Calculated properties

Formula, Symmetry, Theory, Average QTAIM atomic volume of Au [Å^3], Average QTAIM atomic volume of Sb [Å^3], Average QTAIM atomic volume of F [Å^3]
AuSbF6, P-1, r²SCAN, 29.0, 8.3, 15.3